## Mo2Pt in P-1, no spin
r²SCAN results
volume per atom: 15.6 A^3/atom

## Mn7Ni8Al5 in P4/mmm, No. 123
r²SCAN results
largest site-resolved magnetic moment: 3.74 μ_B
saturation magnetization: 0.69 T
absolute spin polarisation at the Fermi level: 27 %
energy of the lowest non-ferromagnetic order relative to the ferromagnetic state: -113 meV per magnetic atom